Simulation summary

With rev-vdW-DF2, we obtain for Ir(CH3NC(CH3)NCH2)(CO)2 adsorbed on Ir(111) a shortest bond from adsorbate Ir to surface Ir of 2.65 Å, a shortest C-Ir distance (adsorbate C, surface Ir) of 2.00 Å, a shortest N-Ir distance (adsorbate N, surface Ir) of 2.06 Å, a maximum C-N bond length within the adsorbate of 1.47 Å, a maximum Ir-C bond length within the adsorbate of 2.19 Å and a C–C bond length in the adsorbate of 1.51 Å.